Computed values

* cubic ScSe(100)/orthorhombic La2TiO5(100) Schottky contact: r²SCAN+rVV10 with HSE06 band edges (remark: this method failed a lab check: a barrier's change between two metals on one substrate) n-type SBH 0.549 eV, p-type SBH 4.55 eV
* film of cubic Ba2MgWO6(100) on tetragonal BaZrN2(001): r²SCAN+rVV10 work of separation 3.02 J/m², d_min (film–substrate) 2.00 Å, interface dipole potential step ΔV 2.86 eV
* Fm-3m Cu(111) on R-3c CaCO3(0001): r²SCAN+rVV10 d_min (film–substrate) 2.21 Å, interface dipole potential step ΔV 0.694 eV
* film of cubic SrMg(100) on B1 MgO(100): r²SCAN+rVV10 d_min (film–substrate) 2.17 Å, interface dipole potential step ΔV 1.37 eV
* YOI on ZrSeS: HSE06 with r²SCAN's spin-orbit shift calculated energy gap of ZrSeS 1.38 eV, calculated energy gap of YOI 4.44 eV
* film of D019 Ti3Al(0001) on face-centered cubic Th(110): r²SCAN+rVV10 work of separation 2.78 J/m², d_min (film–substrate) 2.64 Å, work function of Ti3Al minus that of Th 1.18 eV
* Im-3m Fe(110) on P21/c LaTaO4(100): r²SCAN+rVV10 (remark: this method failed a lab check: work of separation) work of separation 0.811 J/m²
* hexagonal MnSb(10-10)/tetragonal ZnSiAs2(101) Schottky contact: r²SCAN+rVV10 with HSE06 band edges (remark: this method failed a lab check: a barrier's change between two metals on one substrate) n-type SBH 0.967 eV, p-type SBH 0.727 eV
* Nb deposited on GaP(001): r²SCAN with HSE06 band edges (remark: this method failed a lab check: a barrier's change between two contacts on one III–V crystal; this method failed a lab check: a barrier's change between two nitrides or other such compounds on Si or Ge) n-type SBH 1.08 eV, p-type SBH 1.16 eV
* Fm-3m Al(100) on Pm-3m NbRh3(100), fit 2: r²SCAN+rVV10 work of separation 6.04 J/m², d_min (film–substrate) 2.52 Å, work function of Al minus that of NbRh3 -0.384 eV
* 1L-MgPSe3/1L-SnS: HSE06 with r²SCAN's spin-orbit shift calculated energy gap of SnS 2.13 eV, calculated energy gap of MgPSe3 3.04 eV
* Fm-3m BaSe(100) on F-43m SiC(100): r²SCAN+rVV10 d_min (film–substrate) 2.02 Å
* film of tetragonal GeO2(100) on orthorhombic GdAlO3(100): r²SCAN+rVV10 work of separation 2.59 J/m², d_min (film–substrate) 1.81 Å, interface dipole potential step ΔV 1.35 eV
* P-6m2 WN(10-10) on I41/a NbO2(100): r²SCAN+rVV10 with HSE06 band edges (remark: this method failed a lab check: a barrier's change between two metals on one substrate) n-type SBH 0.410 eV, p-type SBH 1.11 eV
* film of monoclinic MoTe2(001) on wurtz-stannite Cu2MgSiSe4(110): r²SCAN+rVV10 (remark: this method failed a lab check: work of separation) work of separation 0.266 J/m²
* film of orthorhombic WP2(010) on fcc Cu(100): r²SCAN+rVV10 work of separation 2.33 J/m², d_min (film–substrate) 2.21 Å, work function of WP2 minus that of Cu 0.363 eV
* I4/m Ti4O5(001) on I-42d SiO2(001): r²SCAN+rVV10 with HSE06 band edges (remark: this method failed a lab check: a barrier's change between two metals on one substrate) n-type SBH 2.53 eV, p-type SBH 5.30 eV
* FeSbTe in P21/c, #14: r²SCAN volume per atom 20.5 Å3/atom
* orthorhombic perovskite YScO3(001)/orthorhombic perovskite NaMgF3(001) stack, coincidence cell 2: r²SCAN+rVV10 with HSE06 band edges valence band lineup (YScO3 measured from NaMgF3) 3.53 eV, conduction band lineup (YScO3 measured from NaMgF3) 0.226 eV
* Fm-3m Ag(100) on I4/m Ba2CaWO6(001): r²SCAN+rVV10 with HSE06 band edges (remark: this method failed a lab check: a barrier's change between two metals on one substrate) n-type SBH 0.784 eV, p-type SBH 3.46 eV
* Nb(110) on TiC(001) (rock salt structure): r²SCAN+rVV10 work of separation 3.83 J/m², Wad (capped at 2γ_metal) 3.83 J/m², contact angle (CA) 57.1 deg, metal–substrate distance 1.52 Å
* CaSnF4 (001) in P4/mmm, #123: r²SCAN (remark: may be polar) surface energy σ 2.36 J/m²
* film of fcc Cu(100) on cation-ordered rock-salt Li3NbO4(100): r²SCAN+rVV10 (remark: this method failed a lab check: work of separation) work of separation 0.685 J/m²
* film of rock-salt NiO(100) on tetragonal KN3(001): r²SCAN+rVV10 work of separation 0.409 J/m², d_min (film–substrate) 2.57 Å, interface dipole potential step ΔV 0.377 eV